DFT results

Cd₂CaP₂ (space group P3̄m1), (112̄0) slab, slab thickness = 4.3 Å / GGA-PBE (remark: doubtful: it includes the strain energy of another functional's geometry) / surface energy σ 0.6 J/m2
GeC (space group P6₃/mmc), isolated sheet, 2-layer slab / HSE / conduction band minimum below the vacuum level 3.5 eV
Ag, (111)-oriented slab, approximately 9 Å thick, with Fe on the outermost Ag sites / GGA-PBE / magnetization M 1.5 Bohr magnetons per atom
Zn₃Cd₂MgO₆, (101̄0)-oriented slab, t_film ≈ 10 Å, surface ∥ parent {11-20}_hex / LDA / IP 6.2 eV